{"compound": "monoclinic HfZr3S6", "space_group": "C2/m", "method": "r²SCAN", "imaginary part of the dielectric constant due to interband transitions at 3 eV": 5.0, "imaginary part of the dielectric constant due to interband transitions at 5 eV": 8.1}
{"compound": "tetragonal SrCuAl3", "space_group": "I4mm", "method": "r²SCAN", "imaginary part of the dielectric constant due to interband transitions at 3 eV": 17, "imaginary part of the dielectric constant due to interband transitions at 5 eV": 4.6}
{"compound": "tetragonal Li5Hg4Pb", "space_group": "P4/mmm", "method": "r²SCAN", "imaginary part of the dielectric constant due to interband transitions at 0.5 eV": 81, "imaginary part of the dielectric constant due to interband transitions at 0.75 eV": 58, "imaginary part of the dielectric constant due to interband transitions at 1 eV": 35, "imaginary part of the dielectric constant due to interband transitions at 1.25 eV": 21, "imaginary part of the dielectric constant due to interband transitions at 1.5 eV": 15, "imaginary part of the dielectric constant due to interband transitions at 2 eV": 12}
{"compound": "orthorhombic Ti3O", "space_group": "Cmmm", "method": "r²SCAN", "imaginary part of the dielectric constant due to interband transitions at 0.5 eV": 49, "imaginary part of the dielectric constant due to interband transitions at 0.75 eV": 36, "imaginary part of the dielectric constant due to interband transitions at 1 eV": 27, "imaginary part of the dielectric constant due to interband transitions at 1.25 eV": 27, "imaginary part of the dielectric constant due to interband transitions at 1.5 eV": 31, "imaginary part of the dielectric constant due to interband transitions at 2 eV": 24}
{"compound": "rhombohedral Sn3Ge2Te6", "space_group": "R-3m", "method": "r2SCAN+rVV10", "imaginary part of the dielectric constant due to interband transitions at 3 eV": 23, "imaginary part of the dielectric constant due to interband transitions at 5 eV": 4.4}
{"compound": "YRhCu", "space_group": "Cmcm", "method": "r²SCAN", "imaginary part of the dielectric constant due to interband transitions at 3 eV": 15, "imaginary part of the dielectric constant due to interband transitions at 5 eV": 6.2}
{"compound": "NbWCo", "space_group": "Fddd", "method": "r²SCAN", "imaginary part of the dielectric constant due to interband transitions at 0.5 eV": 107, "imaginary part of the dielectric constant due to interband transitions at 0.75 eV": 66, "imaginary part of the dielectric constant due to interband transitions at 1 eV": 54, "imaginary part of the dielectric constant due to interband transitions at 1.25 eV": 45, "imaginary part of the dielectric constant due to interband transitions at 1.5 eV": 37, "imaginary part of the dielectric constant due to interband transitions at 2 eV": 31}
{"compound": "Ir2InB", "space_group": "Imm2", "method": "r²SCAN", "imaginary part of the dielectric constant due to interband transitions at 0.5 eV": 13, "imaginary part of the dielectric constant due to interband transitions at 0.75 eV": 22, "imaginary part of the dielectric constant due to interband transitions at 1 eV": 23, "imaginary part of the dielectric constant due to interband transitions at 1.25 eV": 26, "imaginary part of the dielectric constant due to interband transitions at 1.5 eV": 23, "imaginary part of the dielectric constant due to interband transitions at 2 eV": 19}
{"compound": "orthorhombic Ca2Ru2Al", "space_group": "Immm", "method": "r²SCAN", "imaginary part of the dielectric constant due to interband transitions at 0.5 eV": 26, "imaginary part of the dielectric constant due to interband transitions at 0.75 eV": 14, "imaginary part of the dielectric constant due to interband transitions at 1 eV": 19, "imaginary part of the dielectric constant due to interband transitions at 1.25 eV": 19, "imaginary part of the dielectric constant due to interband transitions at 1.5 eV": 20, "imaginary part of the dielectric constant due to interband transitions at 2 eV": 19}
{"compound": "monoclinic Sc6PTe3S2", "space_group": "C2/m", "method": "r²SCAN", "imaginary part of the dielectric constant due to interband transitions at 0.5 eV": 48, "imaginary part of the dielectric constant due to interband transitions at 0.75 eV": 23, "imaginary part of the dielectric constant due to interband transitions at 1 eV": 7.4, "imaginary part of the dielectric constant due to interband transitions at 1.25 eV": 6.4, "imaginary part of the dielectric constant due to interband transitions at 1.5 eV": 7.9, "imaginary part of the dielectric constant due to interband transitions at 2 eV": 13}
{"compound": "HfMo5", "space_group": "Cmmm", "method": "r²SCAN", "imaginary part of the dielectric constant due to interband transitions at 3 eV": 22, "imaginary part of the dielectric constant due to interband transitions at 5 eV": 16}
{"compound": "monoclinic La5Bi2O12", "space_group": "C2/m", "method": "r²SCAN", "imaginary part of the dielectric constant due to interband transitions at 0.5 eV": 0.18, "imaginary part of the dielectric constant due to interband transitions at 0.75 eV": 0.10, "imaginary part of the dielectric constant due to interband transitions at 1 eV": 0.02, "imaginary part of the dielectric constant due to interband transitions at 1.25 eV": 0.00, "imaginary part of the dielectric constant due to interband transitions at 1.5 eV": 0.00, "imaginary part of the dielectric constant due to interband transitions at 2 eV": 0.06}